{"formula": "amorphous SiO2 surface at a coverage of 4.1 F atoms per nm²", "case": "C atom (bonded to H and 2 N; C-N 1.31 to 1.36 Å) of intact adsorbed 1,2,4-triazole, adsorption density 0.69 nm⁻²", "xc": "HSE06 ΔSCF on r2SCAN+rVV10 geometries", "remark": "not checked against measurements; one small patch, and a learned potential made the glass; the surface is metastable, as it has a lower form", "core-level C 1s binding-energy shift (relative to C bonded to H and 2 N in gaseous triazole, 1.32 and 1.36 Å from its heavy neighbours) [eV]": 1.08}
{"formula": "the reaction CH3* → CH2* + H* on Si-terminated NbSi2(10-12) precovered with 7.8 CH3 per nm²", "case": "1.53 nm² cell", "xc": "rev-vdW-DF2", "remark": "this method missed its lab check on clean surfaces' barriers; the surface itself rearranges; an adsorbed state may be short-lived; the layer rearranges into a higher form than its reference, and a lower one may exist; may include a further rebuilding of the surface", "activation energy of the reverse reaction from the separately adsorbed products [eV]": 0.74}